Computed values

tetragonal Co$_2$CrMoTi$_4$ (P4/mmm, tetragonal)
functional: PET-OMat-S (machine-learned potential)
bulk modulus B: 155 GPa